Calculated properties

r²SCAN on r²SCAN+rVV10 geometries predicts that a nonpolar o-phase (Pbcn) ZrO<sub>2</sub> (110) film with 4 layers of metal ions and vacuum on both sides (2 adsorbed H<sub>2</sub>O per face per 39 Å² surface unit cell, indices based on a 5.0 × 5.6 × 5.2 Å unit cell) (remark: not checked against measurements) has a ΔE<sub>bulk</sub> of the parent phase relative to the m-phase (P21/c) of 125.9 meV per cation. one-shot HSE06 on r²SCAN+rVV10 orbitals and geometries predicts that an unsupported 8-cation-layer (011) slab cleaved from ferroelectric o-Hf<sub>0.5</sub>Zr<sub>0.5</sub>O<sub>2</sub> (Pca21) (polar axis c, Hf and Zr in alternate planes, with 1 × (O replaced by NH) on each face per 37 Å² cell, faces named by its polarization as cut) (remark: not checked against measurements) has a ΔE<sub>bulk</sub> of the parent phase relative to the m-phase (P21/c) of 66.1 meV per cation. one-shot HSE06 on r²SCAN+rVV10 orbitals and geometries gives a freestanding HfO<sub>2</sub> membrane with (100) faces and 8 cation layers, derived from the tetragonal P42/nmc polymorph (top and bottom surfaces each with 1 additional O bonded as peroxide per 37 Å² in-plane cell, indices in the 3.6 × 3.6 × 5.2 Å basis) (remark: not checked against measurements) a ΔE<sub>bulk</sub> of the parent phase relative to the m-phase (P21/c) of 155.5 meV per cation.